HfPtNiZn (I-4m2), (100) surface, 9.9 Å film by HSE06 => density of states within about 0.2 eV of the Fermi energy 0.498 states/eV per atom
CaMgAgGa (F-43m), (110) surface, 4.9 Å film by vdW-DF3-opt2 => density of states within about 0.2 eV of the Fermi energy 0.529 states/eV per atom